DFT results

Calculations on Hg3Ca3AsP2 (#189) with r2SCAN meta-GGA (remark: doubtful: it includes the strain energy of another functional's geometry) yield a ΔE_mix vs. P-62m CaHgP and P-62m CaHgAs of 1.860 meV/atom.